[PBEsol] Ga2In5Sb7 in #160: shear modulus (VRH average) = 21.29 GPa, Young's modulus E in the Hill approximation = 55.04 GPa, second-order elastic constant C11 = 75.59 GPa, second-order elastic constant C12 = 30.71 GPa, second-order elastic constant C13 = 26.09 GPa, second-order elastic constant C33 = 81.44 GPa
[MACE-MPA-0 (machine-learned potential)] Nb2Mo3 in R-3m: shear modulus (VRH average) = 89.87 GPa, Young's modulus E in the Hill approximation = 242.8 GPa, second-order elastic constant C11 = 387.1 GPa, second-order elastic constant C12 = 201.8 GPa, second-order elastic constant C13 = 229.4 GPa, second-order elastic constant C33 = 348.8 GPa
[MACE-MPA-0 (machine-learned potential)] Pt9AlSn2 in P4/mmm: shear modulus (VRH average) = 59.95 GPa, Young's modulus E in the Hill approximation = 164.5 GPa, second-order elastic constant C11 = 272.2 GPa, second-order elastic constant C12 = 183.4 GPa, second-order elastic constant C13 = 183.2 GPa, second-order elastic constant C33 = 281.1 GPa
[rigid-ion Morse (force field)] ZnCa2BaSi2O8 in #164: shear modulus (VRH average) = 52.35 GPa, Young's modulus E in the Hill approximation = 134.7 GPa, second-order elastic constant C11 = 167.2 GPa, second-order elastic constant C12 = 71.97 GPa, second-order elastic constant C13 = 54.64 GPa, second-order elastic constant C33 = 261.7 GPa
[PET-OMat-S (machine-learned potential)] HfMo3C2N2 in R-3m: shear modulus (VRH average) = 75.99 GPa, Young's modulus E in the Hill approximation = 210.2 GPa, second-order elastic constant C11 = 437.5 GPa, second-order elastic constant C12 = 219.6 GPa, second-order elastic constant C13 = 276.3 GPa, second-order elastic constant C33 = 310.4 GPa
[GFN1-xTB (tight binding)] Mo4S7Te in P3m1 (remark: doubtful: it relaxed to a cell whose proportions differ from the given one's by over 8%): shear modulus (VRH average) = 28.20 GPa, Young's modulus E in the Hill approximation = 72.63 GPa, second-order elastic constant C11 = 153.9 GPa, second-order elastic constant C12 = 31.96 GPa, second-order elastic constant C13 = 14.95 GPa
[MACE-MPA-0 (machine-learned potential)] TaK2Br6 in #225: shear modulus (VRH average) = 3.75 GPa, Young's modulus E in the Hill approximation = 9.92 GPa, second-order elastic constant C11 = 11.79 GPa, second-order elastic constant C12 = 8.19 GPa, second-order elastic constant C44 = 6.10 GPa, νH = 0.324
[r²SCAN] double perovskite WCdBa2O6: shear modulus (VRH average) = 61.08 GPa, Young's modulus E in the Hill approximation = 159.2 GPa, second-order elastic constant C11 = 223.7 GPa, second-order elastic constant C12 = 90.32 GPa, second-order elastic constant C44 = 57.61 GPa